{"formula": "Rh-Ni-Ga compound Rh3NiGa2", "sg": "P-3m1", "case": "+2.25% shear, axes [0001] and [11-20]", "xc": "r²SCAN", "minimum optical phonon frequency ω_min at the Γ point (imaginary modes negative) [1/cm]": 130.7}